Computed values

| compound | theory | remark | E_diss at 0 K [eV] |
|---|---|---|---|
| the gas-phase dissociation GeMe3(OiPr)⁺ → GeMe3⁺ + OiPr | ωB97M-V//ωB97X-D3(BJ) | not checked against measurements | 1.62 |
| gas-phase dissociation Te(OMe)⁻ → Te⁻ + OCH3 | ωB97M-V//ωB97X-D3(BJ) | not checked against measurements | 2.03 |
| gas-phase dissociation AlMe(OH)2⁺ → AlMe(OH)⁺ + OH | ωB97M-V//ωB97X-D3(BJ) | not checked against measurements | 2.29 |
| gas-phase dissociation RuCp⁻ → Ru⁻ + Cp | ωB97M-V//ωB97X-D3(BJ) | not checked against measurements; a ground state's spin is unsure; an atom's spin-orbit lowering may be too small | 2.86 |
| gas-phase dissociation SiEtCl⁺ → SiCl + C2H5⁺ | ωB97M-V//ωB97X-D3(BJ) | not checked against measurements | 2.63 |
| the gas-phase dissociation TeF5⁺ → TeF4 + F⁺ | ωB97M-V//ωB97X-D3(BJ) | not checked against measurements | 8.35 |
| the gas-phase dissociation WCl(OH)⁺ → WCl⁺ + OH | ωB97M-V//ωB97X-D3(BJ) | not checked against measurements | 5.48 |
| splitting of SiH3(SH)⁺ in vacuum into neutral SiH3 and the SH cation | ωB97M-V//ωB97X-D3(BJ) | not checked against measurements | 4.49 |